Compound  Space group  System  Method  Cleavage energy E_cl [J m⁻²]
PAsO4  Pnma  nanosheet, N = 3 layers  MACE-MPA-0+D3(BJ) (machine-learned potential)  0.84